Simulation summary

a Ga3Al2P4Sb(0 1 0) slab (Cm, #8) (t_film = 5.9 Å) was studied in GGA-PBEsol, where its calculated bandgap equals 0.2 eV.

Within HSE, a Fr2PtH2(1 0 0) slab (I4/mmm, #139) (t_film = 4.4 Å) is found to have a calculated bandgap of 1.8 eV.